1. tetragonal TaZn (space group P4/nmm): WC density of states within about 0.4 eV of the Fermi energy 0.808 states/eV per atom
2. tetragonal La2ScPt4Ga3 (space group P-4m2): BEEF-vdW density of states within about 0.4 eV of the Fermi energy 0.716 states/eV per atom